Q: What does r2SCAN give for Ga$_2$In$_2$MgBa (P-3m1, #164)?
A: The volume is 26.1 Å³ per atom.

Task: estimate the r2SCAN+U result for cesium hexafluorouranate(V) (R-3, #148).
Answer: magnetisation 0.076 T

Task: estimate the r2SCAN+rVV10 shifted to the HSE06 gap result for Al$_2$TlKBr$_8$ (R-3, #148).
Answer: onset of direct absorption at 1 per μm 5.66 eV, calculated onset above band gap 0.02 eV, onset of direct absorption at 10 per μm 5.71 eV, direct absorption at 589 nm 0.00 per μm and efficiency of an ideal solar cell 0.5 μm thick by direct absorption 0.0 %

Task: estimate the r2SCAN shifted to the HSE06 gap+SOC result for IrAt$_3$ (C2/m, #12).
Answer: refractive index at 589 nm (at 35° from c) 2.97, refractive index at 589 nm (along b) 3.15 and refractive index at 589 nm (at 18° from a) 3.32

Task: estimate the r2SCAN+rVV10 result for Y6AlTe5 (C2/m).
Answer: bulk modulus 62 GPa

Task: estimate the r2SCAN result for Rh$_5$MnMg$_2$B$_2$ (P4/mbm, #127).
Answer: mean Bader basin volume (Mg) 5.3 Å³, mean Bader basin volume (Mn) 10.8 Å³, mean Bader basin volume (Rh) 18.5 Å³ and mean Bader basin volume (B) 7.2 Å³

Task: estimate the r2SCAN result for Cu$_2$BaF$_8$ (I422, #97).
Answer: hole mass (in the ab plane) 8.8 m_e

Task: estimate the r2SCAN+U result for CuFe$_5$P$_6$O$_{24}$ (R3, #146).
Answer: electron density of states mass 12 m_e, effective density of conduction states at 300 K 1e+21 per cm³, distance to the next conduction band of its spin 0.00 eV, distance to the conduction bottom of the other spin 0.88 eV, hole mass 4.1 m_e and hole density of states mass 6.3 m_e

Task: estimate the r2SCAN+rVV10 shifted to the HSE06 gap result for Ba(H2Se)(SeH)2 (Pmc21).
Answer: refractive index at 589 nm (along a) 2.15, refractive index at 589 nm (along b) 2.22 and refractive index at 589 nm (along c) 2.04

Task: estimate the r2SCAN result for Os$_4$CaSi$_2$ (Cmmm, #65).
Answer: mean interband ε2 from 800 to 2500 nm 11

Task: estimate the r2SCAN result for Y2Cu3Al9 (C2/c).
Answer: plasma frequency 2.60 eV, rms Fermi velocity 3.54 ×10⁵ m/s, resistivity times mean free path 28.1 ×10⁻¹⁶ Ω m², lowest plasma frequency 2.39 eV, highest plasma frequency 2.82 eV and resistivity times mean free path along best axis 24.5 ×10⁻¹⁶ Ω m²

Q: What does r2SCAN shifted to the HSE06 gap+SOC give for MoW$_2$Te$_4$Se$_2$ (P3m1, #156)?
A: The calculated onset above band gap is 0.71 eV, the onset of direct absorption at 10 per μm is 1.69 eV, the direct absorption at 589 nm is 28 per μm and the efficiency of an ideal solar cell 0.5 μm thick by direct absorption is 8.5 %.